- Zr3AlC2 MAX phase (space group P63/mmc), holes: HSE06+SOC thermoelectric power (TEP) at 900 K with doping of 1e+18 per cubic centimetre 13 μV K⁻¹, thermoelectric power (TEP) at 900 K with doping of 1e+19 per cubic centimetre 13 μV K⁻¹, thermoelectric power (TEP) at 900 K with doping of 1e+20 per cubic centimetre 14 μV K⁻¹, thermoelectric power (TEP) at 900 K with doping of 1e+21 per cubic centimetre 15 μV K⁻¹
- Tl2CrCl3F (space group Cmmm): r2SCAN+U+rVV10 shifted to the HSE06 gap calculated onset–gap separation (E_onset − E_gap) 0.74 eV, optical absorption edge at 10 μm⁻¹ (direct transitions only) 5.02 eV, direct-transition absorption coefficient α(589 nm) 0.00 per μm, limiting efficiency of a 0.5-micrometre-thick solar cell based on the direct absorption spectrum 5.2 %
- Y3Ag3TeS8 (space group R-3m): r²SCAN Ag RMS displacement per axis at 298 K 0.237 Å, Y RMS displacement per axis at 298 K 0.116 Å, Te RMS displacement per axis at 298 K 0.103 Å, S RMS displacement per axis at 298 K 0.115 Å
- RbTlCuBr6 (space group P1): r2SCAN+rVV10 shifted to the HSE06 gap direct-transition absorption coefficient α(589 nm) 4.0 per μm
- Hf3Co2Zn3 (space group P-62m): r2SCAN+SOC magnetocrystalline anisotropy constant -0.64 MJ/m³, magnetocrystalline anisotropy energy -0.26 meV per magnetic atom
- Y2Pd3PtGe4 (space group P-4m2): r²SCAN electric field gradient V_zz at Pt -5.45 ×10²¹ V/m², (V_xx − V_yy)/V_zz at the Pt site 0.00
- tin(II) monofluorophosphate (SnPO3F) (space group P2_1/c), S_F, optimal growth conditions for forming the defect: r2SCAN+rVV10 with HSE06 band edges formation energy at the VBM for charge state 0 1.35 eV
- V5Al (space group Cmmm): r²SCAN (remark: The state that began with all its spins parallel has lost its moments, and lies 52 meV per spin above this order in r2SCAN, which is far less than parallel spins do in the model. So its spins don't follow the model, and none of these values can be relied on) antiferromagnetic-to-paramagnetic transition temperature 801 K, T_MFA 1050 K, Curie-Weiss temperature θ_CW -562 K, magnon bandwidth W 757 meV, maximum magnon velocity v_max 140 km s⁻¹
- V4GaGeN2 (space group P-6m2): r²SCAN Curie point temperature 165 K, Curie-Weiss temperature θ_CW -672 K
- anticotunnite Cs2S (100) with a tetragonal CaO2 (001) overlayer: r2SCAN+rVV10 with HSE06 band edges (remark: this method missed its lab check) CBO (CaO2 − Cs2S) 0.10 eV
- AgMg2InSe4 (space group Cm), Se vacancy, site 2a at 0.41 0 0.78, in the growth that favours it most: r2SCAN+rVV10 with HSE06 band edges (remark: further charges may be stable) formation energy at the VBM for charge state +1 1.32 eV
- silicon (Si) (space group Ia-3), hole carriers: HSE06+SOC thermoelectric power (TEP) at 900 K with doping of 1e+18 per cubic centimetre 7 μV K⁻¹, thermoelectric power (TEP) at 900 K with doping of 1e+19 per cubic centimetre 21 μV K⁻¹, thermoelectric power (TEP) at 900 K with doping of 1e+20 per cubic centimetre 119 μV K⁻¹, thermoelectric power (TEP) at 900 K with doping of 1e+21 per cubic centimetre 77 μV K⁻¹
- Hf2CoIr (space group P4/mmm): r²SCAN electric field gradient V_zz at Ir -18.8 ×10²¹ V/m², (V_xx − V_yy)/V_zz at the Ir site 0.00, magnitude of the Ir quadrupole coupling constant 371 MHz, frequency of the uppermost Ir NQR line 186 MHz
- AuTeSe (space group P3m1), 197Au Mössbauer effect: r2SCAN+rVV10 Au quadrupole splitting 0.44 mm/s, electric field gradient V_zz at Au 4.17 ×10²¹ V/m², (V_xx − V_yy)/V_zz at the Au site 0.00
- Cs2UO2(P2O7) (space group Pmmn), vanadium incorporated on the U sublattice, optimal growth conditions for forming the defect: r2SCAN with HSE06 band edges defect formation enthalpy with the Fermi energy at midgap 1.87 eV
- Y4Cu3In (space group Pmm2): r²SCAN net spin moment 0.02 μ_B/atom